Computed values

* B-Nb2O5, B-on-O substitution (BO), on the 8f site with 2 Nb neighbours at a mean 1.94 Å: HSE06 (remark: this charge state isn't settled) nearest-neighbour distance d_NN of B (neighbour: O), charge +5 1.37 angstrom, boron displacement from the lattice site in the +5 charge state 1.90 angstrom, nearest-neighbour distance d_NN of B (neighbour: O), charge +4 1.36 angstrom, boron displacement from the lattice site in the +4 charge state 1.93 angstrom
* Aurivillius-phase SrBi2Ta2O9 (Cmc21), B on Ta's site: DD-RSH-CAM (remark: this charge state isn't settled) nearest-neighbour distance d_NN of B (neighbour: O), charge +4 1.37 angstrom, boron displacement from the lattice site in the +4 charge state 1.15 angstrom, nearest-neighbour distance d_NN of B (neighbour: O), charge +3 1.37 angstrom, boron displacement from the lattice site in the +3 charge state 1.25 angstrom, nearest-neighbour distance d_NN of B (neighbour: O), charge +2 1.36 angstrom, boron displacement from the lattice site in the +2 charge state 1.19 angstrom